Computed values

crystal; symmetry; system; method; result
TaHfC2; P4/mmm, no. 123; -; AM05; "density of electronic states g(E) within roughly 0.2 eV on either side of the Fermi level 0.263 states/eV per atom; Fermi-surface average of vF 8.088 10⁵ m/s"
Ge3C; P3m1, no. 156; (0001) plane strained biaxially by +1.6%, remaining dimensions unchanged; DFT-PBE; "density of electronic states g(E) within roughly 0.2 eV on either side of the Fermi level 0.177 states/eV per atom; strain-induced change in total energy 5.111 meV atom⁻¹; average in-plane stress (tensile positive) 2.931 GPa"
hcp Nb; P63/mmc; -; DFT-PBE; "density of electronic states g(E) within roughly 0.2 eV on either side of the Fermi level 1.411 states/eV per atom; Fermi-surface average of vF 4.695 10⁵ m/s; relative energy vs. the P6/mmm polymorph 94.25 meV atom⁻¹"
HfCo2GeSi4; Pm; -; DFT-r2SCAN; density of electronic states g(E) within roughly 0.2 eV on either side of the Fermi level 0.412 states/eV per atom
Ag2AuSn; F-43m; -; LAK; "density of electronic states g(E) within roughly 0.2 eV on either side of the Fermi level 0.237 states/eV per atom; Fermi-surface average of vF 10.35 10⁵ m/s"
BiZnCu6; Pmm2, no. 25; (010) plane strained biaxially by +2%, remaining dimensions unchanged; DFT-r2SCAN; "density of electronic states g(E) within roughly 0.2 eV on either side of the Fermi level 0.286 states/eV per atom; strain-induced change in total energy 7.706 meV atom⁻¹; average in-plane stress (tensile positive) 4.545 GPa"
ordered RuCl1.5Br1.5; Amm2, no. 38; (001) plane strained biaxially by +2.4%, remaining dimensions unchanged; r2SCAN+rVV10; density of electronic states g(E) within roughly 0.2 eV on either side of the Fermi level 0.788 states/eV per atom
SrCd; Pm-3m; -; DFT-PBE; "density of electronic states g(E) within roughly 0.2 eV on either side of the Fermi level 0.750 states/eV per atom; Fermi-surface average of vF 5.530 10⁵ m/s; Drude plasma energy ħω_p averaged over directions 4.777 eV; mean ρ0 × λ over crystal directions 14.88 10⁻¹⁶ Ω m²"